DFT-r2SCAN run on AgK2PS4 (I-4, tetragonal) finished: ΔH_f = -0.86 eV per atom
DFT-r2SCAN run on Pt3Ba8As (P-3m1, trigonal) finished: atomic volume = 48.1 A^3/atom
DFT-r2SCAN run on LiBa2TcO6 (Fm-3m) finished: electronic dielectric constant = 4.91, min. optical phonon freq. = 114 cm-1, maximum phonon frequency ω_max at Γ (with NAC) = 763 cm-1, frequency of Li vibrating in phase with its periodic images = 302 cm-1
r²SCAN+D4 run on ordered ScBr2.5Cl0.5 (Cm, monoclinic) finished: ρ_calc = 3.60 g cm⁻³, decomposition energy ΔE_d (compound minus competing phases) = 3 meV per atom